Computed values

Within r²SCAN, an O atom (bonded to 2 In, 1 Ga and 1 Zn; to 1 In, 1 Ga and 1 Zn without the defect; 3.91 Å from the defect) at interstitial H (charge -1; as a hydroxyl; nearest metals Ga at 2.3 Å, Ga at 2.3 Å, Zn at 2.4 Å, Zn at 2.5 Å and In at 3.2 Å) in a-InGaZnO₄ (cooling rate 270 K/ps) (remark: such values missed their lab check; a learned potential made the glass; metals trap two of the electrons, and in HSE06 such forms are almost never as stable as charge +1; includes a lasting rearrangement of the glass) is found to have a ¹⁷O quadrupole coupling C_Q (eQV_zz/h) of 2.84 MHz and an electric field gradient asymmetry parameter of 0.84.